Crystal	Space group	Case	Theory	Remark	Result
Sr2OBrI	C2/m	-	GGA-PBEsol	-	V/N 32 Å³ per atom
Mg2PtZn3	R-3m	-	r²SCAN	without LO-TO splitting	highest-frequency Γ mode without LO–TO splitting 295 1/cm
Ta3W2Ti	Cmm2	-	GGA-PBEsol	-	V/N 17 Å³ per atom
NbWSe2Te2	P3m1	-	PBEsol+DMFT	-	largest paramagnetic-state d-shell local moment at long times 0.298 μ_B; maximum instantaneous local moment of a d shell 1.737 μ_B; quasiparticle mass renormalization 1.171
InPS3	C2/m	-	sX-LDA	-	calculated Eg^dir 1.526 eV
Ti2InO	P63/mmc	-	HSE	-	calculated E_gap 0.0 eV
ZnAl3	Cmmm	-	r²SCAN	-	electron-phonon resistivity at 300 K 4 micro-ohm cm
CdZn3Se3Te	Cm	-	GGA-PBEsol	-	V/N 25 Å³ per atom
BaAgGa3	I4mm	+0.8% biaxial strain in the (001) plane	HSE	-	calculated E_gap 0.0 eV
β-PbO2	-	+1.2% biaxial strain in the (100) plane	LDA	-	ΔE vs. the undeformed cell 1.656 meV per atom; mean biaxial stress (tension positive) 1.767 GPa
Cd2Zn3Te5	I-4m2	-	GGA-PBEsol	-	electron effective mass m* 0.07 m_0
Sb2Te2SeS	P-1	-	GGA-PBEsol	-	V/N 29 Å³ per atom
KCu2SbSe4	I-42m	-	HSE	-	incompressibility 36 GPa
BiGa3Te6	R3m	-	LDA	doubtful: it includes the strain energy of another functional's geometry	formation energy -0.2 eV atom⁻¹
AuSbF6	R-3	-	HSE	doubtful	hole conductivity effective mass (directional harmonic mean) 3.982 m_0
In2Al2N3As	Pm	-	HSE	-	density of states within about 0.4 eV of the Fermi energy 0.056 states/eV per atom; highest Γ-point phonon frequency of the simulation cell 638.7 1/cm
KCO3	R-3c	-	HSE	-	formation energy -1.3 eV atom⁻¹
Au5In	P-62m	-	SevenNet-0 (machine-learned potential)	doubtful: it relaxed to a cell whose proportions differ from the given one's by over 8%	V/N 19 Å³ per atom
Zr2WTa3	R-3m	-	LDA	-	density of states within about 0.2 eV of the Fermi energy 1.449 states/eV per atom
MgZn3S2Se2	R3m	-1% uniaxial strain along [0001]	r²SCAN	without LO-TO splitting	highest-frequency Γ mode without LO–TO splitting 386 1/cm
Mo3WO12	Cm	-	GGA-PBEsol	-	V/N 14 Å³ per atom
Mg4ZnO5	I4/mmm	-	WC	-	calculated Eg^dir 3.679 eV
MoRhPt	I4mm	-	HSE	-	calculated E_gap 0.0 eV
Sr3PtO4	I4/mmm	-	GGA-PBEsol	-	Voigt–Reuss–Hill shear modulus 39.49 GPa; Hill-averaged Young's modulus 105.2 GPa; elastic constant C11 267.6 GPa; elastic constant C12 137.2 GPa; elastic constant C13 21.13 GPa